Simulation summary

1. amorphous SiCNO (atomic ratio Si:C:N:O = 62:14:18:6, 2.230 g/cm3): r²SCAN with HSE06's shift (remark: a learned potential made the glass; this method failed a lab check: refractive index) refractive index at 633 nm 3.010
2. amorphous Si₂₁.₁La₁₂.₅B₂.₁O₆₄.₂: r²SCAN+rVV10 (remark: a learned potential made the glass) density 3.984 g/cm³, Young's modulus 66.7 GPa, mean coordination of the cations 5.03, mean bond length 2.060 Å, formation energy -3.25 eV/atom
3. amorphous GeAsTeSe (atomic ratio Ge:As:Te:Se = 30:27:35.3:7.7): hybrid DFT (HSE06) (remark: a learned potential made the glass) calculated gap without tail states 1.42 eV
4. amorphous SbSe (atomic ratio Sb:Se = 52:48): r²SCAN+rVV10 (remark: a learned potential made the glass) density 5.467 g/cm³, Young's modulus 22.9 GPa, mean coordination 2.63, mean bond length 2.712 Å, formation energy -0.114 eV/atom
5. amorphous Al–Si–Y–O–N (17 at.% Al, 12.8 at.% Si, 12.8 at.% Y, 31.6 at.% O and 25.8 at.% N): DFT (r2SCAN) (remark: a learned potential made the glass) static dielectric constant 12.2
6. amorphous Y–Si–Al–O–N (14.3 at.% Y, 13.9 at.% Si, 11.5 at.% Al, 48.3 at.% O and 12.1 at.% N): DFT (r2SCAN) (remark: a learned potential made the glass) formation energy -2.889 eV/atom
7. amorphous Zr₁₇.₅La₁₀.₅Hf₇O₆₄.₉: r²SCAN+rVV10 (remark: a learned potential made the glass) density 6.524 g/cm³, Young's modulus 114 GPa, mean coordination of the cations 6.60, mean bond length 2.248 Å, formation energy -3.73 eV/atom
8. amorphous Ga₁₁.₂In₁₁.₂Si₁₁.₂Zn₅O₆₁.₂: DFT (r2SCAN) (remark: a learned potential made the glass) static dielectric constant 10.4
9. amorphous GeSiTe (atomic ratio Ge:Si:Te = 20:6:74): r²SCAN with HSE06's shift (remark: a learned potential made the glass) refractive index at 1550 nm 4.129
10. amorphous Zn64Ge30In6 oxide: r²SCAN with HSE06's shift (remark: a learned potential made the glass) refractive index at 633 nm 1.962
11. amorphous Si₁₈.₈B₆.₇Y₆.₄Zr₃.₆O₆₄.₅: DFT (r2SCAN) (remark: a learned potential made the glass) static dielectric constant 7.15
12. amorphous Si56B27Na17 oxide: DFT (r2SCAN) (remark: a learned potential made the glass) static dielectric constant 4.38
13. amorphous GeAsSeS (atomic ratio Ge:As:Se:S = 37:22:30:11): DFT (r2SCAN) (remark: a learned potential made the glass) static dielectric constant 15.1
14. amorphous Si₃₁.₉Al₁.₇O₆₆.₄: a learned potential density 2.218 g/cm³, number density 66.64 atoms/nm³, mean coordination of the cations 3.993
15. amorphous Si74B26 oxynitride with 39% N: r²SCAN with HSE06's shift (remark: a learned potential made the glass) calculated Tauc gap 5.15 eV, refractive index at 633 nm 1.680
16. amorphous Ti₂₈.₈Ba₆.₈O₆₄.₄: r²SCAN+rVV10 (remark: a learned potential made the glass) density 4.273 g/cm³, Young's modulus 95.9 GPa, mean coordination of the cations 6.17, mean bond length 2.182 Å, formation energy -3.36 eV/atom
17. amorphous Hf58Lu42 oxide: DFT (r2SCAN) (remark: a learned potential made the glass) static dielectric constant 18.8
18. amorphous Si₂₃.₃La₁₂O₆₄.₇: DFT (r2SCAN) (remark: a learned potential made the glass) static dielectric constant 9.75
19. amorphous SnGeSbS (atomic ratio Sn:Ge:Sb:S = 14:50:5:31): DFT (r2SCAN) (remark: a learned potential made the glass) static dielectric constant 29.4
20. amorphous Fe50Co25P25: DFT (r2SCAN) (remark: a learned potential made the glass) density 7.268 g/cm³, mean coordination 12.0, mean bond length 2.532 Å, formation energy -0.162 eV/atom
21. amorphous Si–Mg–Al–B–O–N (18.7 at.% Si, 12.1 at.% Mg, 7.1 at.% Al, 3.7 at.% B, 43.8 at.% O and 14.6 at.% N): r²SCAN+rVV10 (remark: a learned potential made the glass) mean bond length 1.814 Å, formation energy -2.48 eV/atom
22. amorphous SiSeS (atomic ratio Si:Se:S = 26:50:24): r²SCAN with HSE06's shift (remark: a learned potential made the glass) refractive index at 1550 nm 2.086
23. amorphous Hf–Lu–O–N (24.6 at.% Hf, 16.4 at.% Lu, 29.5 at.% O and 29.5 at.% N): DFT (r2SCAN) (remark: a learned potential made the glass) static dielectric constant 22.1
24. amorphous C80Si20 at 2.924 g/cm³: r²SCAN+rVV10 (remark: a learned potential made the glass) Young's modulus 367 GPa, mean coordination 3.63, mean bond length 1.676 Å, formation energy 0.575 eV/atom, pressure 8.2 GPa